Computed values

Q: What does r²SCAN give for an H atom (neighbours In at 1.78 Å (which has 4 O); nearest O at 2.72 and 2.74 Å) at an O vacancy holding one H (charge -1; as H on metal; the missing O was bonded to 3 In; nearest metals In at 2.0 Å, In at 2.6 Å, In at 2.9 Å, Zn at 3.1 Å and In at 3.6 Å) in low-density amorphous InGaZnO$_4$ (4.75 g/cm³) (remark: such values missed their lab check, which had only other elements; a learned potential made the glass; metals trap two of the electrons, and in HSE06 such forms are almost never as stable as charge +1)?
A: The ²H NMR quadrupolar coupling parameter C_Q is 0.049 MHz and the electric-field-gradient (EFG) asymmetry η is 0.17.

Task: estimate the r²SCAN result for an H atom (of a hydroxyl; nearest O at 0.966 and 2.62 Å; its O has Zn at 1.91 Å (which has 4 O), Zn at 2.05 Å (5 O)) at interstitial H (charge -1; as a hydroxyl; nearest metals Zn at 2.5 Å, Zn at 2.6 Å, Ga at 2.9 Å, In at 3.4 Å and Ga at 3.5 Å) in amorphous multicomponent oxide with In, Ga and Zn cations in a mole ratio of 1:1:2 (remark: such values missed their lab check, which had only other elements; a learned potential made the glass; metals trap two of the electrons, and in HSE06 such forms are almost never as stable as charge +1).
Answer: ²H NMR quadrupolar coupling parameter C_Q 0.303 MHz and electric-field-gradient (EFG) asymmetry η 0.06

Task: estimate the LAK on r2SCAN geometries result for an H atom (neighbours Ga at 1.59 Å (which has 3 O); nearest O at 2.56 and 2.68 Å) at an O vacancy holding one H (charge +1; as H on metal; the missing O was bonded to 1 In and 2 Ga; nearest metals Ga at 1.9 Å, Ga at 2.0 Å, In at 2.3 Å, In at 3.3 Å and Ga at 3.5 Å) in amorphous In-Ga oxide (In:Ga = 1:2) (remark: such values missed their lab check, which had only other elements; a learned potential made the glass).
Answer: ²H NMR quadrupolar coupling parameter C_Q 0.069 MHz and electric-field-gradient (EFG) asymmetry η 0.12

Q: What does LAK on r2SCAN geometries give for an H atom (neighbours Ga at 1.68 Å (which has 4 O), In at 1.92 Å (5 O); nearest O at 2.63 and 2.65 Å) at an O vacancy holding one H (charge +1; as H on metal; the missing O was bonded to 1 In and 3 Ga; nearest metals Ga at 1.8 Å, In at 2.0 Å, Ga at 2.5 Å, Ga at 2.7 Å and Ga at 3.0 Å) in amorphous indium-gallium oxide (1:1 In:Ga) (remark: such values missed their lab check, which had only other elements; a learned potential made the glass)?
A: The ²H NMR quadrupolar coupling parameter C_Q is 0.083 MHz and the electric-field-gradient (EFG) asymmetry η is 0.04.

Task: estimate the LAK on r2SCAN geometries result for an H atom (neighbours Ga at 1.60 Å (which has 3 O), In at 2.21 Å (4 O); nearest O at 2.82 and 2.87 Å) at an O vacancy holding one H (charge +1; as H on metal; the missing O was bonded to 1 In, 1 Ga and 1 Zn; nearest metals Ga at 1.8 Å, In at 2.3 Å, Zn at 2.6 Å, Ga at 3.3 Å and Zn at 3.5 Å) in amorphous multicomponent oxide with In, Ga and Zn cations in a mole ratio of 2:1:1 (remark: such values missed their lab check, which had only other elements; a learned potential made the glass).
Answer: ²H NMR quadrupolar coupling parameter C_Q 0.070 MHz and electric-field-gradient (EFG) asymmetry η 0.22

Q: What does LAK on r2SCAN geometries give for an H atom (neighbours Ga at 1.59 Å (which has 3 O), In at 2.29 Å (4 O); nearest O at 2.61 and 2.75 Å) at an O vacancy holding two H (charge 0; as two H on metals; the missing O was bonded to 2 In and 1 Ga; nearest metals Ga at 1.8 Å, In at 2.1 Å, In at 2.4 Å, Ga at 3.4 Å and Zn at 3.5 Å) in amorphous multicomponent oxide with In, Ga and Zn cations in a mole ratio of 3:1:2 (remark: such values missed their lab check, which had only other elements; a learned potential made the glass)?
A: The ²H NMR quadrupolar coupling parameter C_Q is 0.075 MHz and the electric-field-gradient (EFG) asymmetry η is 0.19.

Task: estimate the HSE06 on r2SCAN geometries result for an H atom (of a hydroxyl; nearest O at 1.002 and 1.57 Å; its O has Zn at 2.01 Å (which has 4 O), In at 2.17 Å (5 O), In at 2.30 Å (6 O)) at interstitial H (charge +1; as a hydroxyl; nearest metals Zn at 2.2 Å, Ga at 2.5 Å, In at 2.7 Å, In at 2.7 Å and In at 2.7 Å) in amorphous multicomponent oxide with In, Ga and Zn cations in a mole ratio of 5:1:3 (remark: such values missed their lab check, which had only other elements; a learned potential made the glass; the structure isn't a minimum in HSE06).
Answer: ²H NMR quadrupolar coupling parameter C_Q 0.189 MHz and electric-field-gradient (EFG) asymmetry η 0.04

Q: What does HSE06 on r2SCAN geometries give for an H atom (neighbours In at 1.78 Å (which has 4 O), Zn at 1.82 Å (4 O); nearest O at 2.38 and 2.56 Å) at interstitial H (charge -1; as H on metal; nearest metals In at 1.8 Å, Zn at 1.8 Å, Ga at 2.8 Å, In at 2.9 Å and Zn at 3.0 Å) in amorphous In-Ga-Zn oxide (In:Ga:Zn = 4:2:3) (remark: such values missed their lab check, which had only other elements; a learned potential made the glass; usually not the lowest form at this charge)?
A: The ²H NMR quadrupolar coupling parameter C_Q is 0.063 MHz and the electric-field-gradient (EFG) asymmetry η is 0.20.

Q: What does r²SCAN give for an H atom (of a hydroxyl; nearest O at 0.990 and 1.77 Å; its O has Zn at 1.92 Å (which has 4 O), In at 2.18 Å (5 O)) at interstitial H (charge +1; as a hydroxyl; nearest metals Zn at 2.4 Å, In at 2.5 Å, Ga at 2.5 Å, Ga at 2.5 Å and Zn at 2.6 Å) in amorphous In-Ga-Zn oxide (In:Ga:Zn = 2:1:2) (remark: such values missed their lab check, which had only other elements; a learned potential made the glass)?
A: The ²H NMR quadrupolar coupling parameter C_Q is 0.216 MHz and the electric-field-gradient (EFG) asymmetry η is 0.02.

Task: estimate the HSE06 on r2SCAN geometries result for an H atom (of a hydroxyl; nearest O at 0.982 and 1.81 Å; its O has In at 2.10 Å (which has 5 O), In at 2.24 Å (6 O)) at interstitial H (charge -1; as a hydroxyl; nearest metals In at 2.5 Å, In at 2.5 Å, In at 2.8 Å, In at 3.0 Å and In at 3.1 Å) in amorphous indium-gallium oxide (3:1 In:Ga) (remark: such values missed their lab check, which had only other elements; a learned potential made the glass; it may ionize in a larger cell; metals trap two of the electrons, and in HSE06 such forms are almost never as stable as charge +1; includes a lasting rearrangement of the glass).
Answer: ²H NMR quadrupolar coupling parameter C_Q 0.240 MHz and electric-field-gradient (EFG) asymmetry η 0.10

Q: What does r²SCAN give for an H atom (of a hydroxyl; nearest O at 0.974 and 2.07 Å; its O has Zn at 2.01 Å (which has 4 O), Zn at 2.09 Å (5 O), In at 2.21 Å (6 O)) at interstitial H (charge +1; as a hydroxyl; nearest metals Zn at 2.3 Å, Zn at 2.5 Å, Zn at 2.5 Å, In at 2.6 Å and Ga at 2.7 Å) in amorphous In-Ga-Zn oxide (In:Ga:Zn = 1:1:4) (remark: such values missed their lab check, which had only other elements; a learned potential made the glass)?
A: The ²H NMR quadrupolar coupling parameter C_Q is 0.270 MHz and the electric-field-gradient (EFG) asymmetry η is 0.02.

Task: estimate the LAK on r2SCAN geometries result for an H atom (neighbours Ga at 1.59 Å (which has 3 O), In at 1.86 Å (5 O); nearest O at 2.64 and 2.64 Å) at an O vacancy holding one H (charge -1; as H on metal; the missing O was bonded to 2 In and 1 Ga; nearest metals Ga at 1.8 Å, In at 2.2 Å, In at 2.2 Å, Ga at 3.4 Å and In at 3.5 Å) in amorphous multicomponent oxide with In, Ga and Zn cations in a mole ratio of 2:3:1 (remark: such values missed their lab check, which had only other elements; a learned potential made the glass; it may ionize in a larger cell; metals trap two of the electrons, and in HSE06 such forms are almost never as stable as charge +1; includes a lasting rearrangement of the glass).
Answer: ²H NMR quadrupolar coupling parameter C_Q 0.114 MHz and electric-field-gradient (EFG) asymmetry η 0.09